Task: estimate the DFT-HSE06 result for AgAu2Sc3O6 (Cmcm).
Answer: magnetic moment 0.00 μB/atom

Task: estimate the DFT-r2SCAN result for SrCaBN2Cl (Pnma) (element: Cl).
Answer: energy of a vacancy of Cl in a face 4.85 eV

Q: What does DFT-r2SCAN give for a (0001)-oriented surface of elemental mercury (Hg) (R-3m)?
A: The work function is 4.35 eV.
Experiment gives Hg (solid, R-3m) a work function of 4.49 eV (83 to 234 K, photoelectric threshold).

Q: What does DFT-r2SCAN give for Ca5Mn2N6 (Pm)?
A: The magnetic moment is 0.00 μB/atom.

Task: estimate the r²SCAN+U result for Ni5FeO6 (C2/m).
Answer: volume 9.3 Å³/atom

Task: estimate the DFT-HSE06 result for Sr5Ta4O15 (P-3m1).
Answer: calculated band gap 4.45 eV
Experimentally, it has a band gap of 4.75 eV (hexagonal, powder).

Task: estimate the DFT-r2SCAN result for a (110)-oriented Y2ZnAl3 surface (Fmmm).
Answer: surface energy 1.27 J/m2

Task: estimate the RPBE result for a (001)-oriented ZnZrS surface (P4/nmm).
Answer: adsorption energy of H by RPBE 0.74 eV

Task: estimate the DFT-r2SCAN result for LuV30C30H (R-3).
Answer: magnetic moment 0.00 μB/atom

Q: What does DFT-r2SCAN give for LuScC (F-43m)?
A: The volume is 19.1 Å³/atom.

Q: What does DFT-r2SCAN give for Nb3GaSi5 (P3_121)?
A: The bulk modulus is 177 GPa.

Task: estimate the DFT-r2SCAN result for a (103)-oriented SmCoGe2 surface (Immm) (NSP calculation).
Answer: surface energy 1.25 J/m2